crystal, case, theory, remark, shortest bond from adsorbate Mo to surface Mo [Å], nearest surface Mo distance from adsorbate I [Å], nearest surface Mo distance from adsorbate O [Å], maximum Mo-I bond length within the adsorbate [Å], maximum Mo-O bond length within the adsorbate [Å]
"MoO₂I₂* on O-precovered Mo(321), 10.8 O nm⁻²", lateral cell area: 1.11 nm², rev-vdW-DF2, "the layer rearranges into a higher form than its reference, and a lower one may exist; it may split as it lands", 2.51, 2.84, 2.00, 2.96, 2.25